r2SCAN+rVV10 predicts that Na3Sr2PaS6 (#12) has a mean Bader basin volume (Na) of 9.6 Å³, a mean Bader basin volume (Sr) of 18.4 Å³, a mean Bader basin volume (Pa) of 18.7 Å³ and a mean Bader basin volume (S) of 34.8 Å³.

r2SCAN shifted to the HSE06 gap predicts that Ga27As26N (P1) has a calculated onset above band gap of 0.07 eV, an onset of direct absorption at 10 per μm of 2.55 eV, a direct absorption at 589 nm of 4.1 per μm and an efficiency of an ideal solar cell 0.5 μm thick by direct absorption of 29.6 %.

r2SCAN meta-GGA gives Zr2Pt9Sb (#123) an electrons per atom (filled shells, Sb 5p) of 3.2 and a band centre from the Fermi level (filled shells, Sb 5p) of -5.74 eV.

HSE06 hybrid DFT predicts that Rb3H2I (#164) has a calculated band gap of 4.24 eV.

r2SCAN+U gives Sr3YCo2O8 (Pm) a net moment of 0.21 μB/atom.

HSE06 hybrid DFT gives Cu2CoSe4 (Imma) a calculated band gap of 0.00 eV.

r2SCAN meta-GGA gives NbMn2B4 (#71) a quadrupole coupling size (Mn) of 22.1 MHz and a highest NQR line (Mn) of 6.38 MHz.

r2SCAN meta-GGA predicts that Ba4PtZn3 (#25) (remark: metallic, and in good metals electrons carry most of the heat) has a bulk over shear modulus of 3.27, a longitudinal sound speed of 2.33 km/s, a transverse sound speed of 1.09 km/s, a mean sound speed of 1.22 km/s, a Debye temperature of 112 K and a minimum lattice thermal conductivity of 0.24 W/(m K).

r2SCAN+rVV10 gives RbEuSb (P4/nmm) a volume of 42.9 Å³/atom.

r2SCAN+U predicts that Yb3Fe5O12 (Ia-3d) has an electrons per atom (filled shells, O 2p) of 5.1 and a band centre from the valence band top (filled shells, O 2p) of -2.94 eV.

r2SCAN meta-GGA predicts that CaCuZn (#62) has a mean Bader charge (Ca) of 1.34 e, a mean Bader charge (Cu) of -0.82 e and a mean Bader charge (Zn) of -0.52 e.

r2SCAN meta-GGA predicts that Pd2Ag5Au2 (#2) has a mean interband ε2 from 800 to 2500 nm of 18.